Crystal; Symmetry; System; Method; Remark; Result
TaN; P-6m2, #187; isolated 3.05 nm thick (10-10) slab, 24 atomic layers, unlike faces with the top one Ta-terminated, 300 K, current along [1-210]; PBEsol + non-self-consistent spin-orbit coupling on rescaled r2SCAN geometries; not checked against measurements; "ballistic conductance divided by width (Gb/W) 9.48 G₀/nm; ballistic conductance per unit area 0.242 ×10¹⁵ S/m²; bulk-normalized ballistic conductance per area 12.7; electrical conductivity normalized to the bulk value for the same constant relaxation time 14.3"
4H-SiC; -; N_{C}-N_{C} pair, in its lowest form at each charge; HSE06 hybrid DFT; "the pair may not be bound; not checked against measurements"; "P_min (q = +1, EF at VBM), lowest principal value of the elastic dipole tensor Pij (P > 0 for expansion) -12.5 eV; intermediate principal value of the elastic dipole tensor (positive = expansive) for charge state +1, Fermi level at the VBM -7.2 eV; largest principal value of the elastic dipole tensor in charge state +1 with the Fermi level at the VBM (positive for lattice expansion) -0.4 eV"
rutile TiO2, clean (110) surface; -; ordered monolayer of the phosphonic acid C6H6F9O3P (R-PO(OH)2 → RPO3H* + H*, R = 1H,1H,2H,2H-perfluorohexyl, H* on a surface anion); r2SCAN+rVV10 on rev-vdW-DF2 geometries; "not checked against measurements; sensitive to the slab's thickness; a small difference, which magnifies errors; at one density or more, protons moved, so the layer isn't quite the equation's product"; incremental reaction energy per added molecule (2.61 → 3.49 nm⁻², negative if exothermic) -1.7 eV
first transition state in the aqueous cleavage of the Ti-N bond of Ti(OH)3-NHTi(OH)3 (a cluster model of the oxidised surface of a nitride of Ti) by HF2⁻ with NH4⁺; -; "3 further explicit waters, etchant at 1 mol/L, its parts already together, a path on which the metal first binds the new group; at this point: Ti-F forms"; ωB97M-V/SMD//B3LYP-D4; -; "Ti-N Wiberg bond order (bond to the leaving group) 0.50; charge of the central Ti in Knizia's intrinsic atomic orbital scheme 1.39 e; leaving-nitrogen IAO charge -0.93 e; Wiberg bond order (WBO) of the forming titanium–fluorine bond 0.09"
the aqueous equilibrium [La(C4H4O6)(H2O)7]⁺ ⇌ [La(C4H3O6)(H2O)6] + H2O + H⁺; -; ligand, in any protonation state: L-tartrate; ωB97M-V/SMD//B3LYP-D4 with 12 explicit outer waters; "this method missed its lab check; the method's mean absolute error on like measurements is 1.6 log units"; "acid dissociation exponent at 25 °C 7.3; standard Gibbs energy of reaction (ΔrG°) at 25 °C 41.6 kJ mol⁻¹"
layered hexagonal phase of AlN containing beryllium at 12.5% and titanium at 12.5% of the cation sites, constrained to stay flat; -; stress-free, one quasi-random Al36Be6Ti6N48 cell; r2SCAN+rVV10; -; "mean atomic charge of Al from Bader analysis 2.52 e; mean atomic charge of Ti from Bader analysis 2.06 e; mean atomic charge of Be from Bader analysis 1.75 e; mean atomic charge of N from Bader analysis -2.37 e"
β-Ga2O3; -; Ir_{Ga} defect, charge +2, spin 1, on the Ga site with 6 O at a mean 2.00 Å, about Cs symmetry, nucleus: O with 1 Ir at 1.93 Å and 3 Ga at 1.94 to 2.22 Å, 1.93 Å from the atom with the most spin; HSE06 hybrid DFT; -; "oxygen-17 hyperfine interaction tensor eigenvalue closest to zero -6.44 MHz; intermediate-magnitude principal value of the ¹⁷O hyperfine tensor 6.76 MHz; largest-magnitude principal value of the ¹⁷O hyperfine tensor -10.4 MHz; A_iso^core(¹⁷O) 6.11 MHz"
bare Cu(100); -; band of the Cu-O stretch of O bonded to Cu and Mo (one mode per cell) at the reacting site after the step MoO2Cl2 → MoO2Cl* + Cl*, 1.0 nm² cell; rev-vdW-DF2; "not checked against measurements; the product may have lower forms"; infrared band strength per cell for out-of-plane polarisation 1.0 km/mol
slab model of the orthorhombic Pca21 ZrO2 (011) surface (free-standing, 8 cation layers); -; polar axis c, at -1.5% biaxial strain, bare; one-shot HSE06 on r2SCAN+rVV10 orbitals and geometries; "not checked against measurements; it may have no barrier to the lower form; only metastable; the k-mesh can miss a band edge"; "electron affinity from the bulk CBM at the positive polar surface 0.74 eV; electron affinity of the P− face measured from the bulk EC 2.52 eV"
ordered Hf0.5Zr0.5O2; P21, #4; Ce_{Hf} defect, an ordered alloy; DD-RSH-CAM; not checked against measurements; luminescence band width at room temperature for capture of a hole by the defect with charge -1 0.73 eV
WHCl5 + H2 → WH2Cl4 + HCl protolysis transition state in the gas phase; -; singlet path; ωB97X-D3(BJ); -; "abs(ν_imag) 819 1/cm; internuclear distance R(W–H) of the additional bond between the two reactant fragments 2.09 Å; Mayer bond order of the additional W–H bond between the two reactants 0.14; overall charge on the first reactant's atoms by Hirshfeld (stockholder) partitioning -0.06 e"
Ni2Al3; P-3m1, #164; N at a vacancy trap on the Ni sublattice, N next to 4 Al; r2SCAN meta-GGA; -; "Bader charge on N -2.41 e; N Bader volume 17.2 Å³"
a-InGaZnO (In:Ga:Zn = 1:2:1); -; "In atom (with a share of the trapped electrons; neighbours O at 2.14, 2.22, 2.27, 2.42 and 2.45 Å; nearest metal Zn at 3.02 Å; 3.4 Å from the defect) at an O vacancy holding one H (charge -1; as H on metal; the missing O was bonded to 2 In, 1 Ga and 1 Zn; nearest metals Zn at 1.9 Å, In at 2.3 Å, In at 2.3 Å, Ga at 2.5 Å and In at 3.4 Å)"; HSE06 ΔSCF on r2SCAN geometries; "not checked against measurements; a learned potential made the glass; it may ionize in a larger cell; metals trap two of the electrons, and in HSE06 such forms are almost never as stable as charge +1; without the cell's charged background, about 0.2 eV higher per unit of positive charge"; In 3d chemical shift in binding energy, referenced to the average of all In sites in the defect-free film -0.98 eV
Ru(0001) slab with an ordered (2×2) overlayer of O adatoms in threefold hcp positions (¼ monolayer); -; "Cl atom (in Cl4W; bonded to W, and to 2 Ru of the surface; Cl-W 2.57 Å, Cl-surface Ru 2.51 to 2.62 Å) of reacted WCl6 (split into Cl4W (on O and Ru) and 2 × Cl (on Ru)), coverage 0.99 per nm²"; r2SCAN on r2SCAN+rVV10 geometries; other products may be lower; "ground-state partial charge on Cl from Bader analysis -0.50 e; Bader charge on Cl in the core-hole state, including the charge of the hole -0.02 e; adsorbate Bader electron gain in the core-hole state (overstates charge transfer) 0.68"
c-Si; -; Ni_{Si} defect, charge -1, 1 unpaired electron, no free-carrier scattering, 1e20 defects/cm³; HSE06 (partly with r2SCAN force constants) + T-matrix and Boltzmann transport; "the same calculation in r2SCAN missed its lab check on dopants that give free carriers; leaves out scattering by the defect's spin or reorientation; rough, as its electronic state depends on the k-points"; "lattice thermal conductivity at room temperature with a boundary scattering length of 20 nm 11.5 W/(m·K); lattice thermal conductivity at room temperature with a boundary scattering length of 100 nm 19.0 W/(m·K); lattice thermal conductivity at room temperature with a boundary scattering length of 1000 nm 24.0 W/(m·K)"
α-cristobalite SiO2(101) with 4.9 single Si-OH groups per nm²; -; "reaction O-SiMe3* + Ti(OiPr)4 → O-Ti(OiPr)3* + SiMe3(OiPr) (inhibitor's displacement; following O-H* + SiMe3(NMe2) → O-SiMe3* + HNMe2; the grafted Si is bonded to one O of the surface), 1.63 nm² cell"; ωB97M-V//r2SCAN+rVV10; not checked against measurements; "adsorption energy prior to reaction, negative for binding -1.49 eV; overall reaction energy, from separated reactants to separated products -0.54 eV; reaction energy at the most stable site found, from separated reactants to separated products -0.74 eV; reaction energy from separated reactants to adsorbed products, before desorption -0.95 eV; E_des of the gaseous product 0.41 eV"
gas-phase silylation Pt(MeCp)(CH3)3 + SiHCl3 → Pt(SiCl3)(MeCp)(CH3)2 + CH4; -; -; transition-state theory with Eckart tunneling on PW6B95-D3(BJ)//ωB97X-D3(BJ); "not checked against measurements; part of the path wasn't followed, so the barrier may be higher"; "log10 k at 100 °C (high-pressure limit, k in cm³ molecule⁻¹ s⁻¹) -33.3; log10 k at 200 °C (high-pressure limit, k in cm³ molecule⁻¹ s⁻¹) -29.5; log10 k at 300 °C (high-pressure limit, k in cm³ molecule⁻¹ s⁻¹) -27.0; log10 k at 400 °C (high-pressure limit, k in cm³ molecule⁻¹ s⁻¹) -25.2"
amorphous Ga-Zn mixed oxide with a molar Ga-to-Zn ratio of 1:2; -; "O atom (of a hydroxyl; neighbours Zn at 1.87 Å (which has 4 O), Zn at 1.93 Å (4 O); H at 0.972 Å; 0.97 Å from the defect) at interstitial H (charge +1; as a hydroxyl; nearest metals Zn at 2.4 Å, Zn at 2.5 Å, Ga at 2.6 Å, Zn at 2.7 Å and Ga at 3.4 Å), 1 eV broadening, energy scale calibrated to ZnO's measured peak"; r2SCAN with a full core hole; "not checked against measurements; a learned potential made the glass; includes a lasting rearrangement of the glass"; O K-edge XAS cross section at the maximum of the sole peak 1.51 Mb
gaseous Si(OMe)3(OPh); -; name: trimethoxy(phenoxy)silane; G0W0@ωB97X-D3(BJ)//ωB97X-D3(BJ); -; "binding energy of occupied level 1, counted from the highest, with levels of like energy grouped 8.5 eV; binding energy of occupied level 2, counted from the highest, with levels of like energy grouped 9.2 eV; binding energy of occupied level 3, counted from the highest, with levels of like energy grouped 11.0 eV; binding energy of occupied level 4, counted from the highest, with levels of like energy grouped 11.4 eV; binding energy of occupied level 5, counted from the highest, with levels of like energy grouped 11.8 eV; binding energy of occupied level 6, counted from the highest, with levels of like energy grouped 12.0 eV"
amorphous In-Ga mixed oxide with a molar In-to-Ga ratio of 3:1; -; "Ga atom (bonded to 4 O; 3.39 Å from the defect) at interstitial H (charge -1; as H on metal; nearest metals Ga at 1.6 Å, In at 2.3 Å, In at 3.0 Å, Ga at 3.4 Å and In at 3.5 Å)"; r2SCAN meta-GGA; "not checked against measurements; a learned potential made the glass; usually not the lowest form at this charge; includes a lasting rearrangement of the glass; without the cell's charged background, about 0.2 eV higher per unit of positive charge; with the core hole its sign may differ"; "Ga 1s binding energy shift without final-state effects, relative to the Ga average in the defect-free film 0.10 eV; initial-state ΔBE(Ga 1s) vs. the same atom without the defect -0.16 eV"
zinc-blende SiGe; F-43m; interstitial F next to interstitial O, an ordered alloy, charge +1, Cs symmetry, atom: the defect's O, with 1 Si and 1 Ge as neighbours; r2SCAN meta-GGA; -; ∠Si–O–Ge 123 degrees
the reaction Ta(CH3)3Cl2* → Ta(CH3)3Cl* + Cl* on Si-terminated TaSi2(10-12) precovered with 7.9 Cl per nm²; -; 1.53 nm² cell; optB88-vdW//rev-vdW-DF2; "the same calculation in rev-vdW-DF2 missed its lab check on clean surfaces' barriers; the surface itself rearranges; the layer rearranges into a lower form than its reference; the layer has a lower arrangement that the search missed; counts from the reactant's rearranged layer; the top may be too high, as its layer is in a higher form than the reactant's; may include a further rebuilding of the surface; no saddle was found on the path"; barrier along the proposed path, relative to the adsorbed reactant 1.22 eV
reaction Ir(MeCp)(chd)* → Ir(cyclo[C(CH2)CHCHCHCH])(chd)* + H* on Ir(211) precovered with 7.7 CO per nm²; -; 1.82 nm² cell, chd: 1,3-cyclohexadiene; optB88-vdW//rev-vdW-DF2; "the same calculation in rev-vdW-DF2 missed its lab check on clean surfaces' barriers; an adsorbate's ring lies on the surface, and has nearly left its metal"; intrinsic activation energy of the surface step, from the adsorbed reactant 0.61 eV
amorphous In-Ga mixed oxide with a molar In-to-Ga ratio of 1:1; -; "Ga atom (bonded to 5 O; 3.71 Å from the defect) at an O vacancy (charge +2; the missing O was bonded to 1 In and 2 Ga; nearest metals Ga at 1.9 Å, Ga at 2.1 Å, In at 2.4 Å, In at 3.4 Å and In at 3.6 Å)"; HSE06 on r2SCAN geometries; "such values missed their lab check; a learned potential made the glass"; ⁷¹Ga NMR quadrupolar coupling parameter C_Q -16.8 MHz
gas-phase dissociative ionization e⁻ + SbCl2(OiPr) → SbCl(OiPr) + Cl⁺ + 2 e⁻; -; -; ωB97M-V//ωB97X-D3(BJ); not checked against measurements; 0 K thermochemical limit for the reaction 16.54 eV
the reaction SiH4* → SiH3* + H* on Mo(110) precovered with 2.3 (Cp) per nm²; -; 1.75 nm² cell; RPBE//rev-vdW-DF2; -; "ETS − E(separately adsorbed products) 0.47 eV; TS energy vs. gas-phase reactant -1.50 eV"
InGaZnO4; P2/m, #10; Zn_{Ga}-W_{In} pair, with its cations ordered, on the In site with 6 O neighbours at a mean 2.19 Å, net spin 1 μB at charge +1 and 2 μB at charge 0, in a metastable form at charge +1; r2SCAN meta-GGA; "one charge would lose its carrier to a band; this method missed its lab check"; "(+/0) thermodynamic transition level above the valence band edge 2.08 eV; (+/0) thermodynamic transition level below the conduction band edge -0.29 eV"
orthorhombic Ta3N5; -; Re_{Ta} defect, on the 8f site with 6 N neighbours at a mean 2.09 Å; r2SCAN with HSE06 band edges; -; "E_ZPL (hole capture, initial charge +1) 1.38 eV; relaxation energy E_rel (hole capture, initial charge +1) 0.49 eV; average vibrational quantum for hole capture by a center of charge +1 67 meV; lower limit on the Huang–Rhys factor for hole capture by a center of charge +1 7.4; classical activation energy for non-radiative capture of a hole by the defect with charge +1 0.40 eV; luminescence band width at room temperature for capture of a hole by the defect with charge +1 0.46 eV"
pre-reaction complex of the gas-phase protolysis SnCl4 + CH3CH(CH3)OH → Sn(CH3CH(CH3)O)Cl3 + HCl; -; singlet; PW6B95-D3(BJ)//ωB97X-D3(BJ); not checked against measurements; relative enthalpy ΔH at 298 K (isolated reactants taken as zero) -41.8 kJ mol⁻¹
OH-terminated a-HfO2, 6.7 OH/nm²; -; etch step *Hf + *OH + HF(g) + NH3(g) → *Hf-F + H2O(g) + NH3(g) (HF turning OH into H2O, with NH3 as the proton's relay), 1.19 nm² cell; HSE06-D3(BJ)//r2SCAN+rVV10; "not checked against measurements; one patch of a glass that a learned potential made"; "total binding energy of the two co-adsorbed molecules before reaction (negative if bound) -1.49 eV; net reaction energy including product desorption, relative to the separated reactants 0.38 eV; reaction energy from the separated reactants to the separated products, at the best site found -0.72 eV"
SiBr4 + SiH2Cl2 → SiHBr3 + SiHBrCl2 (gas-phase ligand exchange); -; -; r2SCAN-D4//ωB97X-D3(BJ); not checked against measurements; activation enthalpy at 298 K relative to the separated reactants on the singlet surface 165.7 kJ mol⁻¹
WBr4F + HF → WBr3F2 + HBr (gas-phase protonolysis); -; -; transition-state theory with Eckart tunneling on ωB97M-V//ωB97X-D3(BJ); "this method missed its lab check on rates; strong spin-orbit coupling is left out"; "log10 of the reaction efficiency k/k_coll at 100 °C in the high-pressure limit -5.1; log10 of the reaction efficiency k/k_coll at 200 °C in the high-pressure limit -4.9; log10 of the reaction efficiency k/k_coll at 300 °C in the high-pressure limit -4.7; log10 of the reaction efficiency k/k_coll at 400 °C in the high-pressure limit -4.6"